First-principles data

Cd2Ag2ScLaP4 [P3m1, trigonal] / PBEsol / heat of formation -0.62 eV per atom
Ga3Sr4Si [Pmm2, orthorhombic] / optPBE-vdW / heat of formation -0.47 eV per atom
PbBa2S3 [P-3m1, trigonal], P-3m1 order with 17% unlike pairs / PET-OMat-S (machine-learned potential) / heat of formation -1.56 eV per atom
ZnCd2PbSe4 [P1, triclinic], P1 order with 58% unlike pairs / PET-OMat-S+D3(BJ) (machine-learned potential) / heat of formation -0.50 eV per atom
MnPt3Fe4 [C2/m, monoclinic] / r2SCAN / heat of formation -0.25 eV per atom
BaZrSe3 [I4/mcm] / r2SCAN+rVV10 (remark: doubtful: it includes the strain energy of another functional's geometry) / heat of formation -1.92 eV per atom
Rh2In3 [P-3m1] / optPBE-vdW (remark: doubtful: it includes the strain energy of another functional's geometry) / heat of formation -0.29 eV per atom
Au2BeSiTe4 [I-42m, tetragonal] / MACE-MPA-0 (machine-learned potential) / heat of formation -0.08 eV per atom